Task: estimate the r2SCAN+rVV10 result for the band of the antisymmetric N-H stretch of weakly hydrogen-bonded NH2 bonded to Al (4 modes per cell) at the reacting site after the step N-H* + MoO2Cl2 → N-MoO2Cl* + HCl on NH2/H-terminated AlN(10-10) (one NH2 on each surface Al, one H on each surface N) (0.9 nm² per periodic cell) (remark: the product may have lower forms).
Answer: hydrogen-bond length from H to Cl or N or O 2.490 Å